Computed values

At the r2SCAN linear response level, RuVO2F6 in P2_1, monoclinic (transition: Néel) shows a Weiss temperature from linear-response exchange parameters of -472 K, a linear-response magnon bandwidth W of 140 meV and a magnon velocity from linear response of 53.6 km/s.
At the PBE linear response level, Mn5RhIr2 in Cmmm, orthorhombic (transition: Curie) shows a Weiss temperature from linear-response exchange parameters of -2112 K.
According to PBE linear response, Li2ReO3 in P4/mmm, tetragonal (transition: Néel) has a Weiss temperature from linear-response exchange parameters of -709 K, a linear-response magnon bandwidth W of 393 meV and a magnon velocity from linear response of 133.4 km/s.
According to PBE linear response, Lu6VSb2 in P-62m, hexagonal (transition: Curie) has a Weiss temperature from linear-response exchange parameters of 253 K, a linear-response magnon bandwidth W of 187 meV and a linear-response spin-wave stiffness constant of 527 meV Å².
According to r2SCAN linear response, Cr2AsP3 in Pm, monoclinic (transition: Néel) has a Weiss temperature from linear-response exchange parameters of -230 K.
At the r2SCAN linear response level, BiCuCr2O6 in Imm2, orthorhombic (transition: Curie) shows a Weiss temperature from linear-response exchange parameters of 491 K, a linear-response magnon bandwidth W of 200 meV and a linear-response spin-wave stiffness constant of 471 meV Å².
According to r2SCAN linear response, MgMn4ZnAs4 in I-42m, tetragonal (transition: Curie) has a Weiss temperature from linear-response exchange parameters of -2401 K.
According to r2SCAN linear response, Mn3Fe2Se6 in C2, monoclinic (transition: Curie) has a Weiss temperature from linear-response exchange parameters of -1237 K.
At the PBE linear response level, NiAs-type MnAs (transition: Curie) shows a Weiss temperature from linear-response exchange parameters of 733 K and a linear-response magnon bandwidth W of 242 meV. As measured, it has a Curie-Weiss temperature of 270 K (NiAs type, approximate, from paramagnetic NiAs-type phase above 398 K).
According to PBE linear response, LiMnAuAl in F-43m, cubic (transition: Curie) has a Weiss temperature from linear-response exchange parameters of 1045 K and a linear-response magnon bandwidth W of 164 meV.
At the r2SCAN linear response level, Mn3O2F2 in C2/m, monoclinic (transition: Néel) shows a Weiss temperature from linear-response exchange parameters of -869 K.
At the r2SCAN linear response level, Sr2CrRuO6 in Cmc2_1, orthorhombic (transition: Curie) shows a Weiss temperature from linear-response exchange parameters of -1070 K and a linear-response magnon bandwidth W of 236 meV.